DFT results

Within hybrid DFT (HSE06), substitutional ruthenium on the titanium site in rutile titanium dioxide (charge +3, spin 1/2, about Cs symmetry, nucleus: Ru with 6 O at 1.74 to 2.13 Å, part of the defect and with the most spin) (remark: transition-metal guests' couplings missed their lab check; the orbital term is left out, and may be large) is found to have a principal value of A(¹⁰¹Ru) closest to zero of 38.0 MHz, an A(¹⁰¹Ru) principal component of intermediate magnitude of 40.0 MHz, a ¹⁰¹Ru A-tensor eigenvalue with the largest absolute value of 135 MHz and a core-polarization part of the isotropic ¹⁰¹Ru hyperfine coupling of 23.4 MHz.